{"compound": "tetragonal zircon BiVO4", "system": "Cl replacing O, Δμ at the growth limit of lowest defect ΔHf", "method": "r2SCAN with HSE06 band edges", "remark": "further charges may be stable", "formation energy (charge +1, Fermi level at VBM) [eV]": -0.51}